Simulation summary

r2SCAN+rVV10 run on short-circuited Ru(0001)/Hf₀.₅Zr₀.₅O₂(111)/Ru(0001) capacitor with a polar Pca2_1 film, 6 cation planes thick, ordered alloy, at -2% biaxial strain, hcp Ru strained to fit the film, abrupt single-domain model, polarization counted from cubic fluorite, planes counted from the interface that the polarization points away from (remark: not checked against measurements) finished: density of states at the Fermi level in cation plane 1 = 0.080 per eV per cation, density of states at the Fermi level in cation plane 2 = 0.0044 per eV per cation, density of states at the Fermi level in cation plane 3 = 0.00022 per eV per cation, density of states at the Fermi level in cation plane 4 = 0.00029 per eV per cation, density of states at the Fermi level in cation plane 5 = 0.0054 per eV per cation, density of states at the Fermi level in cation plane 6 = 0.12 per eV per cation
ωB97M-V//r2SCAN+rVV10 run on clean AlN(10-10), reaction GaCl(g) → GaCl* (adsorption of a growth species), 1.23 nm² cell (remark: not checked against measurements) finished: adsorption energy (negative if bound) = -2.68 eV
ωB97M-V/SMD//B3LYP-D4 run on second transition state in the aqueous oxidation of the Si-Ge bond of SiF3-GeH3 (a cluster model of SiGe) by peracetic acid, 3 further explicit waters, etchant at 1 mol/L, multistep oxidation; at this point: Ge-O forms, Si-Ge breaks, O-O breaks and H transfer finished: Si-Ge Wiberg bond order (bond to the leaving group) = 0.68, intrinsic atomic orbital charge on the central Si = 1.76 e, intrinsic atomic orbital charge on the leaving Ge = 0.17 e
RPBE run on Cl substituting for Al at the Σ3 (111)[1-10] symmetric tilt grain boundary in CsCl-type IrAl, one solute atom per 0.62 nm² (remark: not checked against measurements; the fracture surfaces are metastable) finished: Rice-Wang change in the work of separation per solute atom (negative if embrittling) (solute at its most stable site on either fracture surface) = -3.18 eV
r2SCAN+rVV10 run on polar orthorhombic (Pca21) HfO2 with La on 6.25% of the cation sites and W on 3.12% of the cation sites, stress-free, one quasi-random Hf29La2WO64 cell finished: volume per cation site = 33.84 Å³, mean polar displacement of the anions from their fluorite sites = 0.279 Å
r²SCAN run on substitutional N on the O site in amorphous In-Zn-O (In:Zn = 1:3), in place of an O atom that was bonded to Zn at 1.99 and 2.02 Å and In at 2.13 and 2.30 Å, Fermi level at the bottom of the conduction band, with 1/2 N₂ and 1/2 O₂ as references (remark: a learned potential made the glass; not checked against measurements, and a related check on crystals missed; one site in one model; the holes would rather be in the valence band) finished: formation energy (charge +1) = 5.86 eV
r²SCAN run on amorphous In-Ga-Zn oxide (In:Ga:Zn = 4:2:3), O atom (bonded to 1 In and 3 Zn at 1.92 to 2.16 Å), defect-free, quenched sample 6 (remark: such values missed their lab check; a learned potential made the glass; the sign means little, as η is near 1) finished: quadrupole coupling C_Q of ¹⁷O = -1.84 MHz, field-gradient asymmetry η = 0.96
r2SCAN with a full core hole run on amorphous oxide with a metal composition of In:Ga:Zn = 5:1:3, O atom (neighbours Ga at 1.87 Å (which has 4 O), Zn at 2.00 Å (4 O), In at 2.15 Å (5 O), In at 2.43 Å (6 O)), pristine, quenched model 2, 1 eV broadening, energies calibrated against the measured ZnO peak (remark: such values missed their lab check; a learned potential made the glass) finished: onset of the O K-edge absorption (where the cross-section reaches 0.25 Mb) = 532.55 eV, centroid of the O K-edge absorption (over 528 to 548 eV) = 538.22 eV, peak energy of the O K-edge absorption (1st of 2 peaks) = 534.8 eV, peak energy of the O K-edge absorption (2nd of 2 peaks) = 545.3 eV
ωB97X-D3(BJ) run on gaseous PdCp(allyl)⁺, doublet, cation of: (allyl)(cyclopentadienyl)palladium finished: Hirshfeld charge on the Pd atom = 0.71 e, Hirshfeld charge on the cyclopentadienyl ligand = 0.16 e, Hirshfeld charge on the allyl ligand = 0.13 e, Hirshfeld spin population on the Pd atom = 0.34, Hirshfeld spin population on the cyclopentadienyl ligand = 0.61, Hirshfeld spin population on the allyl ligand = 0.04
LDA run on o-Hf₀.₅Zr₀.₅O₂ (Pca2₁, polar) with 3.12% of O sites vacant and uncompensated, (111)-oriented film at +2% biaxial strain, single Hf₁₆Zr₁₆O₆₂ special quasirandom structure (remark: not checked against measurements) finished: mean static permittivity (at fixed strain) = 24.9, static permittivity normal to the film (at fixed strain) = 23.4, mean optical permittivity = 5.83, static permittivity along the long axis a (at fixed strain) = 21.9, static permittivity along b (at fixed strain) = 27.3, static permittivity along the polar axis c (at fixed strain) = 25.4
ωB97M-V run on the gas-phase reaction In(iPr-fmd)3 + H2O → In(OH)(iPr-fmd)2 + HiPr-fmd, iPr-fmd: N,N'-diisopropylformamidinato (remark: not checked against measurements; the saddle lies below the separated products; the reactants first form a complex; the barrier from the reactants' complex may be much higher) finished: activation enthalpy at 298 K (one step, from separated reactants) = -35.3 kJ/mol, Gibbs energy of activation at 298 K and 1 bar (one step, from separated reactants) = 8 kJ/mol, Gibbs energy of activation at 500 K and 1 bar (one step, from separated reactants) = 37 kJ/mol, Gibbs energy of activation at 700 K and 1 bar (one step, from separated reactants) = 65 kJ/mol, activation entropy at 298 K and 1 bar (one step, from separated reactants) = -144 J/(mol K)
r2SCAN+rVV10 run on wurtzite AlN with Ca on 16.7% of the cation sites and Hf on 16.7% of the cation sites, (0001) film at -2% biaxial strain, one quasi-random Al32Ca8Hf8N48 cell finished: mean Bader charge of Al = 2.49 e, mean Bader charge of Ca = 1.42 e, mean Bader charge of Hf = 2.29 e, mean Bader charge of N = -2.28 e
r2SCAN+rVV10 on rescaled rev-vdW-DF2 geometries run on Al substituting for one Ru atom at a depth of 0.2 Å in Ru/Si-terminated RuSi(110) (CsCl structure) (remark: the same calculation in rev-vdW-DF2 missed its lab check on pure metals) finished: substitution energy (Al taken from solid Al, Ru returned to solid Ru) = 1.05 eV, segregation energy (from the like site 4.2 Å deep, negative if this site is favored) = -1.53 eV
optB88-vdW//rev-vdW-DF2 run on the reaction SiBr2Cl2* → SiBrCl2* + Br* on Si-terminated TaSi2(10-12) (remark: not checked against measurements) finished: reaction energy (each species adsorbed separately) = -1.18 eV
r2SCAN+rVV10 run on amorphous Ta₂O₅ film surface with an areal OH density of 4.7/nm², HfCl4 adsorbed on a full inhibitor layer of acetic acid (bound by AcOH + OH* → C2H3O2* + H2O; 3.9 per nm²), surface cell area 1.27 nm² (remark: not checked against measurements; one patch of a glass that a learned potential made; the slab has a lower form) finished: molecular adsorption energy (negative if bound) = -1.78 eV
r²SCAN run on H_i in a-In-Ga-Zn-O (In:Ga:Zn = 2:1:3), H attached to Zn (1.63 Å) and a second Zn (1.66 Å), 2.44 Å from the closest O, charge state q = -1 (remark: a learned potential made the glass; this method's wavenumbers just missed their lab check) finished: highest harmonic wavenumber of H = 1693 cm-1, Bader charge of H = -0.41 e
scalar-relativistic Hartree-Fock run on free pair of neutral vanadium and cesium atoms, lowest state found, E(AB) − E(A) − E(B) (remark: not checked against measurements) finished: interaction energy (2.2 Å apart) = 3.868 eV, interaction energy (2.4 Å apart) = 2.504 eV, interaction energy (2.6 Å apart) = 1.734 eV, interaction energy (2.8 Å apart) = 1.254 eV
r2SCAN + T-matrix and Boltzmann transport run on sapphire (Al₂O₃), substitutional sulfur impurity at the oxygen site (SO), neutral defects, 1 × 10²⁰ cm⁻³, directionally averaged (remark: this method missed its lab check) finished: reduction of the lattice thermal conductivity at 300 K = 15 %, added thermal resistivity at 300 K = 4.5 m K/kW
LDA run on HfO₂ (polar orthorhombic Pca2₁) doped with Ba on 9.38% of the cation sublattice and charge-balanced by vacancies on 4.69% of O sites, fully relaxed, single Hf₂₉Ba₃O₆₁ SQS (remark: not checked against measurements; a more distorted form of the stress-free polar phase is lower) finished: mean optical permittivity = 5.10
CCSD(T)//PBE0-D3(BJ) run on gas-phase reaction InCl2(NCO) → InCl2 + NCO (remark: not checked against measurements) finished: bond dissociation enthalpy at 298 K = 342.1 kJ/mol
scalar-relativistic PBE0 run on free pair of neutral boron and titanium atoms, spin-polarized (unrestricted), lowest state found (remark: unlike r2SCAN's) finished: net number of unpaired spins (0.2 Å apart) = 1
ωB97M-V//ωB97X-D3(BJ) run on gaseous WH4, name: tungsten tetrahydride finished: W 5d share of the extra electron's orbital in the relaxed anion = 69 %, H 1s share of the extra electron's orbital in the relaxed anion = 24 %, share of the extra electron's orbital in the relaxed anion that lies outside the free atoms' occupied shells = 8 %, root-mean-square radius of the extra electron's orbital in the relaxed anion = 1.8 Å
r2SCAN + Landauer transport run on Si at the Σ17 (410)[001] symmetric tilt grain boundary in fcc Cu, occupying Cu lattice sites, 3.79 solutes per nm² (remark: this method missed its lab check on pure metals' clean boundaries; may not be converged) finished: specific resistance added to the clean boundary's = 0.175 fΩ m², specific resistance = 0.304 fΩ m², mean electron reflection probability = 25.6 %, Landauer conductance per area = 0.8445 ×10¹⁵ S/m²
ωB97M-V//ωB97X-D3(BJ) run on gaseous Bi(NMe2)3, name: tris(dimethylamido)bismuth finished: Bi 6p share of the extra electron's orbital in the relaxed anion = 67 %, N 2p share of the extra electron's orbital in the relaxed anion = 23 %, H 1s share of the extra electron's orbital in the relaxed anion = 4 %, root-mean-square radius of the extra electron's orbital in the relaxed anion = 2.2 Å